Simulation summary

| Formula | Symmetry | Method | Bulk modulus B0 [GPa] |
|---|---|---|---|
| Ti₅GeSb₂ | I4/mcm | r²SCAN | 130 |
| CdDyCsTe₃ | Cmcm | r2SCAN+rVV10 | 22 |
| GaCo₂Zr₂ | Immm | r²SCAN | 142 |
| C₁₁H₁₆ClNO₂ | P1̄ | r2SCAN+rVV10 | 15 |
| Nb₂FeMg₂O₈ | C2/c | r2SCAN+U | 143 |
| VAgCaO₄ | Pnma | r²SCAN | 60 |
| NiNdC₂ | Amm2 | r²SCAN | 154 |
| Mg2Cr3O8 | P-1 | r2SCAN+U | 146 |
| C₁₆H₁₂Mn₃N₂O₁₆ | P1̄ | r2SCAN+rVV10 | 36 |
| SnSO4 | Pnma | r2SCAN+rVV10 | 30 |
| Hf₃Sc₂N₄ | P3̄m1 | r²SCAN | 213 |
| AlMn₈Zr₃ | P3m1 | r²SCAN | 77 |